| compound | space group | case | functional | remark | specific surface energy [J/m²] |
|---|---|---|---|---|---|
| MoCoNi2(100) surface | I4/mmm, no. 139 | 8.7 Å slab | EAM (force field) | - | 1.9 |
| Cu2Zn3 | Fdd2 | (100) surface, 8.7 Å film | r²SCAN | - | 1.1 |
| Mg3Ag3Zn2(100) surface | Immm, no. 71 | 8.3 Å slab | PET-OMat-S (machine-learned potential) | - | 0.9 |
| MgSc2Fe(110) surface | P4/mmm, no. 123 | 4.4 Å slab | HSE06 | doubtful: it includes the strain energy of another functional's geometry | 1.0 |
| NaNpCO5 | Pmn21 | (100) surface, 7.3 Å film | GGA-PBEsol | - | 0.9 |
| ordered Mg0.5Hg0.5Te(110) surface | I-42d, no. 122 | 13.7 Å slab | PET-OMAD-S (machine-learned potential) | - | 0.2 |
| K2SrCd2O4(010) surface | C2/m, no. 12 | 5.6 Å slab | MACE-MPA-0 (machine-learned potential) | - | 0.6 |
| Ca2Pd2Bi(100) surface | C2/c, no. 15 | 9.7 Å slab | MACE-MPA-0 (machine-learned potential) | - | 0.7 |